compound; space group; theory; result
MoMg₃N₄; P-1; DFT-PBEsol; "calculated density 4.59 g/cm3; E_hull (compound itself excluded from the hull) 56 meV/atom"
WIn₂N₄; I-42d; DFT-r2SCAN; "calculated density 7.31 g/cm3; atomisation energy per atom 4.74 eV per atom"
Fe5GaGe2; I4/mmm; DFT-r2SCAN; "calculated density 7.98 g/cm3; atomisation energy per atom 4.23 eV per atom; electronic density of states at the Fermi level N(EF) 0.539 per eV per atom"
MoNi2Cu; I4/mmm; DFT-r2SCAN; "calculated density 9.62 g/cm3; E_hull (compound itself excluded from the hull) 138 meV/atom; atomisation energy per atom 4.61 eV per atom; electronic density of states at the Fermi level N(EF) 0.50 per eV per atom"